Q: What does r2SCAN give for Sr3Ga2 [C2/c]?
A: The interband part of Im ε(ω) at a photon energy of 3 eV is 6.4 and the interband part of Im ε(ω) at a photon energy of 5 eV is 4.8.